DFT results

We ran rigid-ion Morse (force field) on Zn4SnGeO8 (C2/m) and found that its bulk modulus is 147 GPa.
When Ti2TaVC2 (Cm) is calculated with DFT (PBEsol), the bulk modulus is 188 GPa.
When In2GaAlSbAs3 (P1) is calculated with DFT (PBEsol), the bulk modulus is 58 GPa.
In the lab, ZnGa2O4 (spinel, Fd-3m) shows a bulk modulus of 233 GPa. When zinc gallate (ZnGa2O4) (Imma) is calculated with PET-OMat-S (machine-learned potential), the bulk modulus is 170 GPa.
We ran SevenNet-0 (machine-learned potential) on BaBO3 (P1) and found that its bulk modulus is 40 GPa.
When lutetium stannate (Lu2Sn2O7) (C2/m) is calculated with HISS, the bulk modulus is 133 GPa.
We ran SevenNet-l3i5+D3(BJ) (machine-learned potential) on Ca2LaTaO6 (R-3) and found that its bulk modulus is 124 GPa.
When Pt2CoNi (C2/m) is calculated with SevenNet-l3i5 (machine-learned potential), the bulk modulus is 242 GPa.
We ran HSE06 hybrid DFT on MgTiAu4 (Cmmm) and found that its bulk modulus is 141 GPa.
We ran r2SCAN meta-GGA on In4AlAs5 (I-4m2) and found that its bulk modulus is 61 GPa.
We ran DFT (PBEsol) on Sn3Si5 (R3m) and found that its bulk modulus is 62 GPa.
When MgMn4Se2Te3 (I-4m2) is calculated with SevenNet-0 (machine-learned potential), the bulk modulus is 43 GPa.
We ran PET-OMat-S (machine-learned potential) on CuHg2GaSe4 (I-42m) and found that its bulk modulus is 50 GPa.
When Ru5Al3 (P-6m2) is calculated with DFT (PBEsol), the bulk modulus is 197 GPa.
We ran PET-OMat-S (machine-learned potential) on CoCuSn2 (P-3m1) and found that its bulk modulus is 96 GPa.
We ran r2SCAN meta-GGA on NiCu2In (P4/mmm) and found that its bulk modulus is 146 GPa.